Calculated properties

Formula & Space group & Theory & Mean atomic volume [Å³/atom] \\
\hline
NbSi7C8 & P3m1 & SevenNet-0 (machine-learned potential) & 11 \\